DFT results

* non-crystalline Si3N4 with 4.3 surface NH2 and 4.3 surface NH per square nanometer, reaction N-H* + MoF6 → N-MoF5* + HF, 1.16 nm² periodic slab model: optB88-vdW//r2SCAN+rVV10 (remark: not checked against measurements; its edge-sharing tetrahedra may be unusually reactive; one patch of a glass that a learned potential made; the slab has a lower form) ΔE_rxn (separated reactants → adsorbed products) -0.74 eV, energy of the separated products relative to the separated reactants -0.47 eV, desorption energy of the gaseous by-product 0.28 eV
* the reaction Ti(CH3)Cl3* + SiCl3* → Ti(CH3)Cl2* + SiCl4* on Si-terminated C54-TiSi2(111): rev-vdW-DF2 (remark: this method puts whole depositions too far uphill; a pose that displaces a surface atom is lower) energy of reaction with all species adsorbed separately 0.97 eV
* H abstraction from adsorbed cyclopentadiene by the Rh(111) surface to form Cp(ads) and H(ads): RPBE//rev-vdW-DF2 (remark: not checked against measurements) energy of reaction with all species adsorbed separately -0.53 eV
* breakdown of CH2C(O)CHCC already adsorbed on cobalt (0001) into CCCHCO* and CH2*: r2SCAN+rVV10//rev-vdW-DF2 (remark: not checked against measurements; its magnetic state may differ from rev-vdW-DF2's) energy of reaction with all species adsorbed separately 0.61 eV
* reaction Al(CH3CH(CH2)CH3)2(CH2CHCH2)* → Al(CH3CH(CH2)CH3)(CH2CHCH2)* + CH3CH(CH2)CH3* on Al/Rh-terminated RhAl(110): RPBE//rev-vdW-DF2 (remark: this method puts whole depositions too far uphill; a bond is so stretched that an adsorbate may be little more than its pieces) energy of reaction with all species adsorbed separately -0.06 eV
* Al(111) at a terrace loading of 0.9 H/nm², etch step *AlH + *H → AlH2(g) (the Al is an adatom, and takes H from the terrace), in-plane supercell area: 1.10 nm2: r2SCAN+rVV10 (remark: not checked against measurements; the initial surface has a lower form; the open-shell product is less sure) energy change of reaction through to fully separated products 1.85 eV
* H-elimination step cyclo[CCHCHCHCHCH]* → cyclo[CCHCHCCHCH]* + H* on an W(110) slab: RPBE//rev-vdW-DF2 (remark: not checked against measurements) energy of reaction with all species adsorbed separately -0.05 eV
* a-Si4O5N2, reaction Si-N + NH3 → Si-NH2 + H-N of one molecule with one Si-N bond, one representative 1.76 Å bond, attacked Si coordinated by 3 O and 1 N, leaving N by 3 Si at 111° and 119° to that bond: rev-vdW-DF2 on r2SCAN+rVV10 geometries (remark: the same calculation in r2SCAN+rVV10 missed its lab check on reaction energies; a learned potential made the glass) reaction energy ΔE referenced to the isolated molecule and the bare glass, negative if favorable 1.68 eV
* amorphous SiO2 with 4.1 OH per nm², reaction O-H* + Ru(EtCp)2 → O-Ru(EtCp)* + EtCpH (Ru(EtCp)2 = bis(ethylcyclopentadienyl)ruthenium) at a full inhibitor layer of CF3COOH (bound by CF3COOH + OH* → C2O2F3* + H2O; 3.4 per nm²), less one molecule per cell,, 1.45 nm² cell: r2SCAN+rVV10 (remark: not checked against measurements; one patch of a glass that a learned potential made; the slab has a lower form) ΔE_rxn (separated reactants → adsorbed products) 1.05 eV
* MoO2Cl2* + SiH3* -> MoO2Cl* + SiH3Cl* on Si-terminated tetragonal MoSi2 (112): RPBE//rev-vdW-DF2 (remark: this method puts whole depositions too far uphill; the surface itself rearranges) energy of reaction with all species adsorbed separately -0.13 eV
* clean (110) surface of molybdenum, reaction [S]* + Mo(CO)6 → [S]Mo(CO)5* + CO at a full inhibitor layer of hexanethiol (bound by HexSH → C6H13* + S* + ½ H2; 2.6 per nm²), 1.54 nm² periodic slab model: rev-vdW-DF2//r2SCAN+rVV10 (remark: not checked against measurements) ΔE_rxn (separated reactants → adsorbed products) 0.51 eV
* dissociation of adsorbed CH3C(CH)O into CH3CCH* and O* on Si-terminated CoSi2(111): rev-vdW-DF2 (remark: not checked against measurements) energy of reaction with all species adsorbed separately 0.14 eV
* Si(100)-(2×1) slab fully H-capped at the dimers, one H per dimer atom, etch step (*Si)SiF3 → *SiF + SiF2(g) (SiF2 leaving; once the site has reacted with 2 HF), in-plane supercell area: 1.18 nm2: RPBE//r2SCAN+rVV10 (remark: not checked against measurements) reaction energy with the adsorbed products as the final state 1.41 eV
* amorphous MoO3 slab with a surface OH density of 4.1 per nm², modeling the native oxide on molybdenum, reaction O-H* + MoO2Cl2 → O-MoO2Cl* + HCl at a full inhibitor layer of (dimethylamino)trimethylsilane (bound by SiMe3(NMe2) + H* → SiC3H9* + C2H7N; 2.7 per nm²), less one molecule per cell,, 1.46 nm² periodic slab model: optB88-vdW//r2SCAN+rVV10 (remark: not checked against measurements; a structure isn't fully relaxed; one patch of a glass that a learned potential made) energy of the separated products relative to the separated reactants 0.05 eV
* amorphous Hf2Si2O5N2, reaction Hf-N + NH3 → Hf-NH2 + H-N of one molecule with one Hf-N bond, lowest found in a search over such bonds: rev-vdW-DF2 on r2SCAN+rVV10 geometries (remark: the same calculation in r2SCAN+rVV10 missed its lab check on reaction energies; a learned potential made the glass; the search is unsure in glasses with a metal; the attacked bond doesn't fully break) reaction energy ΔE referenced to the isolated molecule and the bare glass, negative if favorable -1.32 eV
* dissociation of adsorbed AlH2(CH3O) into AlH(CH3O)* and H* on Al-terminated Al3Ta(110): RPBE//rev-vdW-DF2 (remark: this method puts whole depositions too far uphill) energy of reaction with all species adsorbed separately 0.65 eV
* clean TiN(100) surface, reaction [C6H6N]* + MoO2Br2 → Br* + [C6H6N]MoO2Br at a full inhibitor layer of aniline (bound by aniline → C6H6N* + ½ H2; 4.5 per nm²), 1.78 nm² periodic slab model: optB88-vdW//r2SCAN+rVV10 (remark: not checked against measurements; in the adsorbed product the ligand only bridges to the surface; other bonds change too) ΔE_rxn (separated reactants → adsorbed products) 0.51 eV
* dissociation of adsorbed CH3I into adsorbed CH3 and I on Ni(111): rev-vdW-DF2 (remark: not checked against measurements) energy of reaction with all species adsorbed separately -1.48 eV
* dissociation of adsorbed HCN into CH* and N* on Si-terminated NiSi2(111): rev-vdW-DF2 (remark: not checked against measurements) energy of reaction with all species adsorbed separately 0.88 eV
* the reaction Al(N(CH3)2)2(acac)* → Al(N(CH3)2)2* + acac* on Al-terminated RuAl(100), acac: acetylacetonate: optB88-vdW//rev-vdW-DF2 (remark: this method puts whole depositions too far uphill) energy of reaction with all species adsorbed separately 1.01 eV
* reaction Ti(C2H4)CpCl2* → TiCpCl2* + C2H4* on Al-terminated γ-TiAl(110): RPBE//rev-vdW-DF2 (remark: this method puts whole depositions too far uphill; may include the slab's own magnetism) energy of reaction with all species adsorbed separately -0.44 eV
* reaction Ru(EtCp)(dmpd)* + H* → Ru(dmpd)* + EtCpH* on Ru(10-15), EtCpH: 1-ethylcyclopentadiene, dmpd: 2,4-dimethylpentadienyl: rev-vdW-DF2 (remark: this method puts whole depositions too far uphill) energy of reaction with all species adsorbed separately -1.44 eV
* H abstraction from adsorbed cyclo[CH2CH2CH2CH2CH] giving adsorbed cyclo[CH2CH2CH2CHCH] and adsorbed H on Al-terminated θ-CuAl2(001): optB88-vdW//rev-vdW-DF2 (remark: not checked against measurements) energy of reaction with all species adsorbed separately 0.08 eV
* organosilicate glass (SiCOH) with two methyl groups to three Si (modelled as Si27C18O45H54), reaction Si-O + HBr → Si-Br + H-O of one molecule with one Si-O bond, mean over 3 typical bonds: rev-vdW-DF2 on r2SCAN+rVV10 geometries (remark: the same calculation in r2SCAN+rVV10 missed its lab check on reaction energies; the glass is a bond-switching model) reaction energy ΔE referenced to the isolated molecule and the bare glass, negative if favorable 0.58 eV